DFT results

Ti2AlN in P63/mmc, +2.25% shear strain between [0001] and [11-20] / optB88-vdW / density of states N(E) averaged over approximately EF ± 0.2 eV: 0.477 states/eV per atom / energy relative to the unstrained structure: 2.642 meV per atom / shearing stress (τ): 2.856 GPa
barium palladium gold phosphide Ba₂PdAuP₂ in No. 187, at 6 GPa / GGA-PBEsol / unit cell dimension a: 4.178 Å / lattice constant c: 8.922 Å / calculated density: 7.879 g/cc / mean nearest-neighbour (NN) spacing: 2.687 Å / minimum distance from Ba to its nearest neighbors: 3.236 Å / maximum first-shell Ba–neighbour separation r_max: 3.335 Å
RbKNa₂SeS in No. 44 / r²SCAN / volume: 28.5 Å³ per atom
TiNbSi₂As₂ in No. 99 / GGA-PBEsol / elastic constant C33: 311.6 GPa / elastic constant C44: 102.2 GPa / Hill-averaged Poisson ratio: 0.205 / longitudinal wave speed cL in a polycrystal: 6.988 km/s / polycrystalline shear wave velocity: 4.258 km/s / Debye characteristic temperature from elastic data: 560.7 K
vanadium boride V₂B₃ in No. 63, +1% biaxial strain in the (001) plane / GGA-PBEsol / density of states N(E) averaged over approximately EF ± 0.2 eV: 0.395 states/eV per atom / energy relative to the unstrained structure: 3.475 meV per atom / mean in-plane stress σ∥ (positive = tensile): 6.649 GPa
niobium zirconium titanium nitride Nb₂ZrTiN₄ in No. 156, on the lattice of Hf2ZrTiN4 / GGA-PBEsol / phonon-limited in-plane resistivity ρab at 300 K: 65.13 μΩ cm / phonon-induced electrical resistivity in the c direction at 300 K: 31.10 μΩ cm / electron-phonon interaction constant lambda: 0.326 / conduction-electron mean free path at 300 K: 5.445 nm
cobalt platinum nickel silicide CoPt₂NiSi₂ in No. 160 / DFT-LDA / density of states N(E) averaged over approximately EF ± 0.2 eV: 0.315 states/eV per atom
HfCuGa in P-6m2 / r²SCAN+SOC / volume: 16.0 Å³ per atom